compound & system & functional & remark & result \\
\hline
freestanding (001)-oriented tetragonal ZrO₂ (P42/nmc) thin film with a thickness of 6 cation layers & indexed with a = 3.6 Å, b = 3.6 Å, c = 5.2 Å, (1×2) surface cell, unpassivated & r2SCAN+rVV10 & not checked against measurements & average cation Bader charge in cation layer 1 from the surface (averaged over both surfaces) 2.60 e; average cation Bader charge in cation layer 2 from the surface (averaged over both surfaces) 2.67 e; average cation Bader charge in cation layer 3 from the surface (averaged over both surfaces) 2.68 e \\
isolated slab with 3 metal-atom layers built from bulk antipolar Pbca HfO₂ in the (201) orientation & hkl relative to a 10.0 Å × 5.2 Å × 5.0 Å cell, unpassivated & r2SCAN+rVV10 & not checked against measurements; the film left that phase as it relaxed, and what it became depends on the search & average cation Bader charge in cation layer 1 from the surface (averaged over both surfaces) 2.59 e; average cation Bader charge in cation layer 2 from the surface (averaged over both surfaces) 2.63 e \\
freestanding (100)-oriented monoclinic Hf₀.₅Zr₀.₅O₂ (P21/c) thin film with a thickness of 7 cation layers & plane-by-plane Hf/Zr ordering, uncovered surfaces & r2SCAN+rVV10 & not checked against measurements & avg. cation Bader charge, cation layer no. 1 from higher-vacuum-level surface 2.57 e; avg. cation Bader charge, cation layer no. 2 from higher-vacuum-level surface 2.65 e; avg. cation Bader charge, cation layer no. 3 from higher-vacuum-level surface 2.66 e; avg. cation Bader charge, cation layer no. 4 from higher-vacuum-level surface 2.66 e; avg. cation Bader charge, cation layer no. 5 from higher-vacuum-level surface 2.66 e; avg. cation Bader charge, cation layer no. 6 from higher-vacuum-level surface 2.64 e \\